Crystal; Symmetry; Case; Method; Remark; Result
orthorhombic SnZrSe₄; No. 31; -; HSE06+D3(BJ); doubtful; computed band gap 0.3 eV
orthorhombic PdTa₃(100); No. 65; 3.4 Å film; r2SCAN meta-GGA; -; surface energy γ 2.7 J/m²
cubic Al₃V₂(001); No. 213; 8.3 Å film; r²SCAN+D3(BJ)-ATM; -; E_vac − EF 4.3 eV
Ba2LaNbO6; C2/m; Cd substituting for Nb, 1 in 4; r2SCAN meta-GGA; -; energy of substitution 11.5 eV
monoclinic Cd₆MgTe₇; No. 8; zinc-on-cadmium substitution (Zn(Cd)) (site 3 of 3), 1 in 12; vdW-DF2; doubtful: it includes the strain energy of another functional's geometry; energy of substitution 0.0 eV
Zr4ZnIn; C2/m; (110) surface, 10.9 Å film; HSE06 hybrid DFT; -; E_vac − EF 3.7 eV
monoclinic Sn₃AuSb(100); No. 14; 9.6 Å film; MS-B86bl; -; DOS within ~0.2 eV of EF 0.486 states/eV per atom
15R-SiC; R3m; Mo substituting for Si (site 5 of 5), 2.86% Mo; r2SCAN meta-GGA; -; "unit-cell parameter a 3.089 Å; cell parameter along the c axis 37.90 Å; mean dopant-site bond length (CN = 4) 2.037 Å; ΔV_atom/V_atom 1.046 %"
triclinic Nb₅TaAs₂P₄; No. 1; neutral arsenic vacancy (V(As)) (site 1 of 2), 48-atom cell, from the pure elements; HSE06 hybrid DFT; doubtful: it includes the strain energy of another functional's geometry; defect formation energy 4.3 eV
orthorhombic PdRb₂BrCl₂I; No. 38; -; PET-MAD-S 1.6+D3(BJ) (machine-learned potential); -; B0 13 GPa
monoclinic Ni₃Pt₂Co₂; No. 12; -; r2SCAN meta-GGA; -; magnetic moment 0.9 μB per atom
monoclinic Cu₂Ag₅(100); No. 12; 4.7 Å film; DFT (PBEsol); -; surface energy γ 1.3 J/m²